Calculated properties

| Formula | System | Method | Remark | Overall barrier to travel 10 Å from the most stable position [eV] |
|---|---|---|---|---|
| single interstitial Ni atom in a-Ta3N5 | +2 charge state, average over supercells | DD-PBE0 on r2SCAN geometries | not checked against measurements; a learned potential made the glass; a lower path may be missing; an electronic state is unsure | 2.24 |